HSEsol gives Sb at the Ge position in tetragonal CaGeMg (No. 129) (1/8 substitution) (remark: doubtful: a missing or small moment may come from starting with too little spin, or none) a total magnetization of the cell of 0.000 Bohr magnetons and a maximum spin magnetic moment on a single atom of 0.000 Bohr magnetons. DFT-HSE06 predicts that rhombohedral O6PbSr4 (No. 167) has a theoretical band gap Eg of 3.41 eV.